Au (Fm-3m, cubic), B at a vacancy trap site, B at a site neighboring 5 Au
functional: r²SCAN
remark: not checked against measurements
binding energy of interstitial boron to the vacancy excluding ZPE (positive for attraction): 0.17 eV
vacancy trapping energy of interstitial boron with zero-point correction (positive when trapping is favorable): 0.17 eV

V2N (P-31m, trigonal), boron trapped by the vanadium vacancy, B at a site neighboring 1 N
functional: RPBE on rescaled r²SCAN geometries
remark: not checked against measurements; the lowest interstitial has a host atom off its site, which may take a high barrier to reach; in the undisturbed crystal it would dissolve less, bind to vacancies more strongly and perhaps move faster
binding energy of interstitial boron to the vacancy excluding ZPE (positive for attraction): 0.25 eV
zero-point-corrected vacancy binding energy E_bind of interstitial B (ZPE from r2SCAN, positive when binding is favorable): 0.28 eV

TiAlN2 (I41/amd, tetragonal), boron trapped by the titanium vacancy, B with 3 NN N, one host atom moved: Al_Al → Al_Ti
functional: PBEsol on rescaled r²SCAN geometries
remark: not checked against measurements; the lone vacancy reconstructs, with one Al atom moved from its own site to a site of Ti
binding energy of interstitial boron to the vacancy excluding ZPE (positive for attraction): 4.09 eV
zero-point-corrected vacancy binding energy E_bind of interstitial B (ZPE from r2SCAN, positive when binding is favorable): 4.10 eV